With harmonic transition-state theory on RPBE//rev-vdW-DF2, we obtain for the surface reaction MoO2Cl2_ads → MoOCl2_ads + O_ads on Mo(321) with 12.6 × 10¹⁴ cm⁻² of preadsorbed NH (1.11 nm² cell) (remark: a bond is so stretched that an adsorbate may be little more than its pieces; it may split as it lands; the barrier may be far too high, as the path may not begin at the reactant's lowest pose; the layer rearranges into a higher form than its reference, and a lower one may exist; the barrier may be far too high, as the top wasn't joined to the reactant; no saddle, as the path falls straight to the products; may be too fast, as any rise to the separated fragments isn't counted) a log10 of the forward rate constant in s⁻¹ at 200 °C of 6.0, a log10 of the forward rate constant in s⁻¹ at 300 °C of 7.1 and a log10 of the forward rate constant in s⁻¹ at 400 °C of 7.9.

With harmonic transition-state theory on optB88-vdW//rev-vdW-DF2, we obtain for the Al(CH3)3Cl* → Al(CH3)3* + Cl* step on Al-terminated D0₂₃-ZrAl3(110) (remark: the same calculation in rev-vdW-DF2 missed its lab check on barriers) a log10 of the forward rate constant in s⁻¹ at 200 °C of 8.3, a log10 of the forward rate constant in s⁻¹ at 300 °C of 9.3, a log10 of the forward rate constant in s⁻¹ at 400 °C of 10.0 and a log10 of the reverse reaction rate per site in s⁻¹ at unit coverages and 300 °C of 5.7.

With harmonic transition-state theory on RPBE//rev-vdW-DF2, we obtain for MoOCl4_ads + H_ads → MoOCl3_ads + HCl_ads on mixed Mo/Si-terminated tetragonal MoSi2(110) a log10 of the forward rate coefficient in s⁻¹ per surface site at 200 °C, for unit coverages of the reactants of 1.7, a log10 of the forward rate coefficient in s⁻¹ per surface site at 300 °C, for unit coverages of the reactants of 3.7, a log10 of the forward rate coefficient in s⁻¹ per surface site at 400 °C, for unit coverages of the reactants of 5.2 and a log10 of the reverse reaction rate per site in s⁻¹ at unit coverages and 300 °C of 7.1.

Calculations on the reaction SiH3CH3* → CH3* + SiH3* on Si-terminated C54-TiSi2(111) precovered with 10.3 CH3 per nm² (1.36 nm² cell) with harmonic transition-state theory on optB88-vdW//rev-vdW-DF2 (remark: the same calculation in rev-vdW-DF2 missed its lab check on clean surfaces' barriers; the surface itself rearranges; the layer rearranges into a lower form than its reference; the layer has a lower arrangement that the search missed; counts from the reactant's rearranged layer; may include a further rebuilding of the surface; the barrier may be too low, as DFT didn't follow the whole path) yield a log10 of the forward rate constant in s⁻¹ at 200 °C of -18.6, a log10 of the forward rate constant in s⁻¹ at 300 °C of -13.1 and a log10 of the forward rate constant in s⁻¹ at 400 °C of -9.2.

With harmonic transition-state theory on rev-vdW-DF2, we obtain for the reaction Al(CH3CH(CH2)CH3)2(Cp)* → Al(CH3CH(CH2)CH3)2* + (Cp)* on Al/Cu-terminated θ-CuAl2(101) (remark: this method missed its lab check on barriers; only an estimate, as no saddle converged) a log10 of the forward rate constant in s⁻¹ at 200 °C of 8.6, a log10 of the forward rate constant in s⁻¹ at 300 °C of 9.3, a log10 of the forward rate constant in s⁻¹ at 400 °C of 9.8, a log10 of the reverse reaction rate per site in s⁻¹ at unit coverages and 300 °C of 6.5 and a log10 of the reactive uptake coefficient per gas-surface collision at T = 300 °C of 0.0.

With harmonic transition-state theory on optB88-vdW//rev-vdW-DF2, we obtain for the reaction CH3NH2* → CH3NH* + H* on Al/Cu-terminated η2-CuAl(001) (axes b < c < a) (remark: the same calculation in rev-vdW-DF2 missed its lab check on barriers) a log10 of the forward rate constant in s⁻¹ at 200 °C of 5.3, a log10 of the forward rate constant in s⁻¹ at 300 °C of 6.7, a log10 of the forward rate constant in s⁻¹ at 400 °C of 7.6, a log10 of the reverse reaction rate per site in s⁻¹ at unit coverages and 300 °C of 2.8 and a log10 of the reactive uptake coefficient per gas-surface collision at T = 300 °C of 0.0.

Calculations on the reaction Rh(acac)(cod)* → Rh(cyclo[CCH2CH2CHCHCH2CH2CH])(acac)* + H* on Rh(211) precovered with 7.9 NH per nm² (1.78 nm² cell, acac: acetylacetonate, cod: 1,5-cyclooctadiene) with harmonic transition-state theory on rev-vdW-DF2 (remark: this method missed its lab check on clean surfaces' barriers; the surface itself rearranges; the layer rearranges into a higher form than its reference, and a lower one may exist; may be too fast, as any rise to the separated fragments isn't counted) yield a log10 of the forward rate constant in s⁻¹ at 200 °C of 0.6, a log10 of the forward rate constant in s⁻¹ at 300 °C of 2.7 and a log10 of the forward rate constant in s⁻¹ at 400 °C of 4.2.

With harmonic transition-state theory on optB88-vdW//rev-vdW-DF2, we obtain for CHCHCCH(O)CH2CH2CC* + O* → CCHCCH(O)CH2CH2CC* + OH* on Ir(100) (remark: the same calculation in rev-vdW-DF2 missed its lab check on barriers) a log10 of the forward rate coefficient in s⁻¹ per surface site at 200 °C, for unit coverages of the reactants of 4.6, a log10 of the forward rate coefficient in s⁻¹ per surface site at 300 °C, for unit coverages of the reactants of 6.1, a log10 of the forward rate coefficient in s⁻¹ per surface site at 400 °C, for unit coverages of the reactants of 7.2 and a log10 of the reverse reaction rate per site in s⁻¹ at unit coverages and 300 °C of 9.0.

With harmonic transition-state theory on rev-vdW-DF2, we obtain for the reaction Ru(cymene)(tmm)* → Ru(cymene)* + tmm* on Ru(0001) precovered with 7.5 CO per nm² (1.59 nm² cell, cymene: p-cymene, tmm: trimethylenemethane) (remark: this method missed its lab check on clean surfaces' barriers; the path may rise further; only an estimate, as no saddle converged; may be too fast, as any rise to the separated fragments isn't counted) a log10 of the forward rate constant in s⁻¹ at 200 °C of 3.5, a log10 of the forward rate constant in s⁻¹ at 300 °C of 5.0 and a log10 of the forward rate constant in s⁻¹ at 400 °C of 6.0.

Calculations on O* + HCl* → OH* + Cl* on PtSi(011) (Si termination, cell axes b < a < c) with harmonic transition-state theory on r2SCAN+rVV10//rev-vdW-DF2 (remark: the same calculation in rev-vdW-DF2 missed its lab check on barriers; the surface itself rearranges) yield a log10 of the forward rate coefficient in s⁻¹ per surface site at 200 °C, for unit coverages of the reactants of 8.7, a log10 of the forward rate coefficient in s⁻¹ per surface site at 300 °C, for unit coverages of the reactants of 9.3, a log10 of the forward rate coefficient in s⁻¹ per surface site at 400 °C, for unit coverages of the reactants of 9.6 and a log10 of the reverse reaction rate per site in s⁻¹ at unit coverages and 300 °C of -12.8.

Calculations on Si2H6* dissociation to SiH3SiH2* + H* on the (100) face of Ni-terminated δ-Ni2Si, axes chosen so that b < a < c, carrying 5.7 Cl per nm² (1.05 nm² cell) with harmonic transition-state theory on r2SCAN+rVV10//rev-vdW-DF2 (remark: the same calculation in rev-vdW-DF2 missed its lab check on clean surfaces' barriers; the layer rearranges into a higher form than its reference, and a lower one may exist; it may split as it lands; the barrier may be too high, as the path starts above the reactants' lowest state; the saddle has no imaginary mode on a rigid slab) yield a log10 of the forward rate constant in s⁻¹ at 200 °C of 8.7, a log10 of the forward rate constant in s⁻¹ at 300 °C of 9.3 and a log10 of the forward rate constant in s⁻¹ at 400 °C of 9.6.

Calculations on the reaction Ir(cyclo[CCHCHCHCH])(CO)2* → Ir(CO)2* + cyclo[CCHCHCHCH]* on Si-terminated IrSi(011) (axes b < a < c) with harmonic transition-state theory on r2SCAN+rVV10//rev-vdW-DF2 (remark: the same calculation in rev-vdW-DF2 missed its lab check on barriers; an adsorbate's ring lies on the surface, and has nearly left its metal) yield a log10 of the forward rate constant in s⁻¹ at 200 °C of 4.5, a log10 of the forward rate constant in s⁻¹ at 300 °C of 6.1 and a log10 of the forward rate constant in s⁻¹ at 400 °C of 7.3.

Calculations on the formation of ScBr2* and Br* from ScBr3* on the Al/Sc-terminated Al3Sc(111) slab with C2H5 preadsorbed at a surface density of 5.2 nm⁻² (1.16 nm² cell) with harmonic transition-state theory on RPBE//rev-vdW-DF2 (remark: the layer rearranges into a higher form than its reference, and a lower one may exist; getting through the layer probably has a higher barrier; may be too fast, as any rise to the separated fragments isn't counted) yield a log10 of the forward rate constant in s⁻¹ at 200 °C of -7.5, a log10 of the forward rate constant in s⁻¹ at 300 °C of -4.0, a log10 of the forward rate constant in s⁻¹ at 400 °C of -1.7 and a log10 of the reactive sticking coefficient at 300 °C, neglecting site blocking by the layer of -19.3.

With harmonic transition-state theory on r2SCAN+rVV10//rev-vdW-DF2, we obtain for the reaction Sc(MeCp)* → Sc* + (MeCp)* on Sc/Si-terminated ScSi(010) (axes c < a < b) (remark: the same calculation in rev-vdW-DF2 missed its lab check on barriers; the saddle has no imaginary mode on a rigid slab; DFT didn't follow the whole path) a log10 of the forward rate constant in s⁻¹ at 200 °C of -1.4, a log10 of the forward rate constant in s⁻¹ at 300 °C of 0.9, a log10 of the forward rate constant in s⁻¹ at 400 °C of 2.5 and a log10 of the reverse reaction rate per site in s⁻¹ at unit coverages and 300 °C of 9.0.

With harmonic transition-state theory on r2SCAN+rVV10//rev-vdW-DF2, we obtain for the surface reaction cyclo[CCCHCHCHCH](ads) → cyclo[CCCCHCHCH](ads) + H(ads) on Ti5Si3(0001) with mixed Si/Ti termination (remark: the same calculation in rev-vdW-DF2 missed its lab check on barriers; run without spin, with rev-vdW-DF2's change with spin added; the program warned about an electronic state) a log10 of the forward rate constant in s⁻¹ at 200 °C of 0.0, a log10 of the forward rate constant in s⁻¹ at 300 °C of 2.2, a log10 of the forward rate constant in s⁻¹ at 400 °C of 3.7 and a log10 of the reverse reaction rate per site in s⁻¹ at unit coverages and 300 °C of -5.5.

Calculations on the reaction Ni(CH2CHCH2)(Cp)* → Ni(CH2CHCH2)* + (Cp)* on Si-terminated NiSi2(111) precovered with 5.2 H per nm² (1.15 nm² cell) with harmonic transition-state theory on optB88-vdW//rev-vdW-DF2 (remark: the same calculation in rev-vdW-DF2 missed its lab check on clean surfaces' barriers; DFT didn't follow the whole path; may be too fast, as any rise to the separated fragments isn't counted) yield a log10 of the forward rate constant in s⁻¹ at 200 °C of 8.7, a log10 of the forward rate constant in s⁻¹ at 300 °C of 9.6, a log10 of the forward rate constant in s⁻¹ at 400 °C of 10.2 and a log10 of the reactive sticking coefficient at 300 °C, neglecting site blocking by the layer of 0.0.